DFT results

ZnCuMg$_{6}$(100) slab (space group #139), 4.4-Å-thick slab | DFT (r2SCAN) | near-Fermi-level density of states (DOS, window half-width ≈ 0.2 eV) 0.466 states/eV per atom
Rh$_{5}$Sc$_{6}$Ge(001) slab (space group #71), 20.5-Å-thick slab | DFT (r2SCAN) | near-Fermi-level density of states (DOS, window half-width ≈ 0.2 eV) 0.546 states/eV per atom
La2Ir (space group P-3m1), (10-10) surface, 3.6 Å film | DFT (r2SCAN) | near-Fermi-level density of states (DOS, window half-width ≈ 0.2 eV) 1.677 states/eV per atom
YCuSb2 (space group P4/nmm), (100) surface, 10.6 Å film | rev-vdW-DF2 | near-Fermi-level density of states (DOS, window half-width ≈ 0.2 eV) 0.363 states/eV per atom
AlNiTi$_{2}$(100) slab (space group #139), 8.2-Å-thick slab | HSEsol | near-Fermi-level density of states (DOS, window half-width ≈ 0.2 eV) 0.587 states/eV per atom
BiIn$_{2}$Ti$_{5}$(100) slab (space group #139), 8.4-Å-thick slab | vdW-DF3-opt2 | near-Fermi-level density of states (DOS, window half-width ≈ 0.2 eV) 1.169 states/eV per atom
Sn$_{4}$CuAuPd$_{2}$(11-20) slab (space group #164), 10.3-Å-thick slab | hybrid DFT (HSE06) | near-Fermi-level density of states (DOS, window half-width ≈ 0.2 eV) 0.394 states/eV per atom
NiNbSi(100) slab (space group #129), 8.8-Å-thick slab | r²SCAN+rVV10 | near-Fermi-level density of states (DOS, window half-width ≈ 0.2 eV) 0.884 states/eV per atom
IrSr$_{2}$O$_{3}$(100) slab (space group #71), 5.5-Å-thick slab | hybrid DFT (HSE06) | near-Fermi-level density of states (DOS, window half-width ≈ 0.2 eV) 0.322 states/eV per atom
SnRu$_{5}$Ti$_{4}$(110) slab (space group #123), 8.7-Å-thick slab | r²SCAN+D3(BJ)-ATM | near-Fermi-level density of states (DOS, window half-width ≈ 0.2 eV) 0.598 states/eV per atom
CoRh$_{2}$Ru (space group #166) | vdW-DF | near-Fermi-level density of states (DOS, window half-width ≈ 0.2 eV) 1.227 states/eV per atom | avg. Fermi velocity v$_{F}$ 4.315 10⁵ m/s | spin polarization near the Fermi level -12.68 % | maximum atom-resolved spin moment 1.620 μB
Sn$_{2}$ZnTm (space group #129) | v2-sregTM | near-Fermi-level density of states (DOS, window half-width ≈ 0.2 eV) 1.487 states/eV per atom | spin polarization near the Fermi level -67.83 % | maximum atom-resolved spin moment 1.457 μB
FeB-type TiB | DFT (r2SCAN) | near-Fermi-level density of states (DOS, window half-width ≈ 0.2 eV) 0.461 states/eV per atom
RhCa$_{2}$F$_{8}$(001) slab (space group #12), 12.7-Å-thick slab | BEEF-vdW | near-Fermi-level density of states (DOS, window half-width ≈ 0.2 eV) 0.549 states/eV per atom | spin polarization near the Fermi level -98.74 % | maximum atom-resolved spin moment 0.691 μB
GaNbHf$_{2}$ (space group #123) | HISS | near-Fermi-level density of states (DOS, window half-width ≈ 0.2 eV) 0.744 states/eV per atom | avg. Fermi velocity v$_{F}$ 4.517 10⁵ m/s
Bi$_{2}$Ti(010) slab (space group #70), 5.1-Å-thick slab | r²SCAN+D3(BJ)-ATM | near-Fermi-level density of states (DOS, window half-width ≈ 0.2 eV) 0.728 states/eV per atom